Au<sub>2</sub>AgSn<sub>3</sub>In<sub>2</sub> (P-4m2) / HSE06 / energy of formation: 0.05 eV per atom
RbLiHgSe2 (I-4m2) / PET-OMAD-S (machine-learned potential) / energy of formation: -0.89 eV per atom
ordered AuCd<sub>0.5</sub>Zn<sub>1.5</sub>Al<sub>0.5</sub>Ga<sub>0.5</sub>S<sub>4</sub> (P1) / BLYP+D3 (remark: doubtful) / hole mass (harmonic mean over directions): 1.237 m_e
TaNbTi (Imma) / r2SCAN / bulk modulus: 163 GPa